Calculated properties

aqueous [V(H2O)6]³⁺ ion, octahedral triplet, two unpaired electrons / B3LYP-D4/C-PCM with no outer waters / shortest bond length from V to water: 2.014 Å / longest bond length from V to water: 2.019 Å